Ti₃Ag₂Ge₃ [P2₁/c, monoclinic]; r²SCAN; magnetic moment: 0.00 Bohr magnetons per atom